First-principles data

Q: What does transition-state theory on rev-vdW-DF2//r2SCAN+rVV10 (no better than guessing on published processes) give for the initial uptake of bis(tert-butylimido)bis(dimethylamido)molybdenum after the inhibitor acetylacetone (enol) (100 Pa; a full layer wherever it stays) on clean TiN(100) versus amorphous SiO2 with a surface OH density of 4.1 per nm² (precursor supplied at 10 Pa) (remark: this method missed its lab check on sticking probabilities; first steps on ideal surfaces, not a film's selectivity; one patch of a glass that a learned potential made; the slab has a lower form; this approach missed its lab check on selectivity; uptake on SiO2 may be too high; uptake on TiN(100) may be too low)?
A: The log10 of the uptake rate on TiN(100) over that on SiO2 (150 °C) is -55.6, the log10 of the uptake rate on TiN(100) over that on SiO2 (250 °C) is -47.1 and the log10 of the uptake rate on TiN(100) over that on SiO2 (350 °C) is -41.3.